crystal  symmetry  system  method  remark  result
tetragonal HfIrGa5  P4/mmm, no. 123  -  hybrid DFT (HSE06)  -  average volume per atom 17.0 Å³ per atom
ZrMo3C4  I4/mmm  -  DFT (r2SCAN)  -  theoretical density 8.116 g/cm^3; average nearest-neighbour interatomic distance 2.201 Å; a-axis length 4.444 Å; c 8.850 Å; average nearest-neighbor distance at the 6-coordinate Mo site 2.215 Å
cubic Ag7Sn  Fm-3m, no. 225  +1.5% biaxial strain in the (111) plane  N12  -  near-Fermi-level density of states (DOS, window half-width ≈ 0.2 eV) 0.259 states/eV per atom; total energy per atom referenced to zero strain 4.204 meV/atom; average in-plane stress (tensile positive) 2.483 GPa
TiTaMoRh  F-43m  -  hybrid DFT (HSE06)  -  calculated E_gap 0.00 eV
ilmenite CdSnO3  R-3, no. 148  -  r2SCAN+D3(BJ)-ATM  -  low-frequency dielectric constant 11.4
SrPbCu2O2S2  P3m1  -  optB88-vdW  -  average volume per atom 18.5 Å³ per atom
orthorhombic TiTe  Pnma, no. 62  -  DFT (r2SCAN)  without LO-TO splitting  highest phonon wavenumber at q = 0 (without LO–TO splitting) 250 cm^-1
tetragonal FrScO2  I-42d, no. 122  -  hybrid DFT (HSE06)  -  calculated minimum direct energy gap 4.617 eV; harmonic mean of the directional hole effective masses 1.608 m_0; Voigt–Reuss–Hill shear modulus 14.60 GPa; polycrystalline Young's modulus (Hill) 39.82 GPa; C11 90.68 GPa; C12 22.26 GPa
monoclinic Li2Pb2Se3  C2/m, no. 12  -  PET-OMAD-S (machine-learned potential)  -  Debye temperature ΘD from the average sound velocity 166.4 K
Ruddlesden–Popper K2SrTa2O7  -  at 3 GPa  DFT (r2SCAN)  -  low-frequency dielectric constant 35.0
hexagonal CuIn  P6_3/mmc, no. 194  +1.5% uniaxial strain along [1-100]  hybrid DFT (HSE06)  doubtful: the k-mesh, or the interpolation on it, may be too coarse  average volume per atom 19.2 Å³ per atom
Ta4Mo  R-3m  +0.75% uniaxial strain along [11-20]  DFT (r2SCAN)  -  ⟨ε⊥⟩ -0.260 %